We ran ωB97M-V//PBE0-D3(BJ) on the gas-phase reaction ZnCl(NCO) → ZnCl + NCO (remark: not checked against measurements) and found that its BDE at 298 K is 416.0 kJ/mol, its reaction Gibbs energy, Δ<sub>r</sub>G, at T = 298 K and p = 1 bar is 372 kJ/mol, its reaction Gibbs energy, Δ<sub>r</sub>G, at T = 500 K and p = 1 bar is 340 kJ/mol and its reaction Gibbs energy, Δ<sub>r</sub>G, at T = 700 K and p = 1 bar is 309 kJ/mol.

We ran r2SCAN with semicore states on a Ga atom (bonded to 4 O at 1.83 to 1.87 Å) in amorphous In-Ga-Zn oxide (In:Ga:Zn = 2:1:3) (defect-free, quenched sample 1) (remark: such values missed their lab check; a learned potential made the glass) and found that its gallium-71 quadrupolar coupling C_Q is 13.3 MHz.

When gaseous Ga(OH2) (name: aquagallium) is calculated with ωB97M-V//ωB97X-D3(BJ), the ground-state multiplicity is 2.

We ran harmonic transition-state theory on rev-vdW-DF2 on the reaction CCH2CH2CCCHCHC* → CCHCH2CCCHCHC* + H* on Ru(0001) (remark: this method missed its lab check on barriers) and found that its log10(k<sub>f</sub>/s⁻¹) at 200 °C is 8.7, its log10(k<sub>f</sub>/s⁻¹) at 300 °C is 9.5, its log10(k<sub>f</sub>/s⁻¹) at 400 °C is 10.0 and its log10 of the reverse reaction rate per site in s⁻¹ at unit coverages and 300 °C is 7.4.

We ran r2SCAN+rVV10 on rescaled r2SCAN geometries on the bound F–vacancy pair, with the vacancy on the Al site, in Al<sub>2</sub>Cu (space group I4/mcm) (F at a site neighboring 2 Al) (remark: not checked against measurements) and found that its binding energy E<sub>b</sub> between the vacancy and the F interstitial (zero-point vibrations omitted, positive if binding is favourable) is 0.69 eV and its E<sub>b</sub>(F–vacancy) for interstitial F (positive = bound, incl. r²SCAN ZPE) is 0.70 eV.

We ran RPBE on a cluster of 4 Co atoms on TiN(111) where the next N layer is replaced in full by O (lowest total energy among the structures sampled, no cluster-surface reaction) (remark: the same calculation in r2SCAN+rVV10 missed its lab check; an idealized termination) and found that its binding energy per atom relative to isolated adatoms (positive = bound) is 0.33 eV, its energy per atom relative to the bulk metal is 1.94 eV, its cluster binding energy per atom with respect to atoms in vacuum (> 0 if bound) is 2.41 eV and its ΔE of fission into supported clusters of size 2 and 2 is 2.04 eV.

We ran HSE06 on r2SCAN geometries on an In atom (bonded to 6 O at 2.06 to 2.35 Å) in amorphous phase of InGaZnO<sub>4</sub> (270 K/ps quench) (no defects, quench #2) (remark: such values missed their lab check, which had only other elements; a learned potential made the glass) and found that its C_Q(¹¹⁵In) is -254 MHz.

When the reaction PH3 → PH2* + H* (opening one of the surface's Si-Si bonds) on 2×1-reconstructed Si(100) with both atoms of each dimer terminated by one Cl apiece (in-plane cell area 1.18 nm²) is calculated with r2SCAN+rVV10 (remark: this method missed its lab check on barriers), the activation energy from the adsorbed state is 1.77 eV and the energy of the transition state with respect to the separated reactants is 1.62 eV.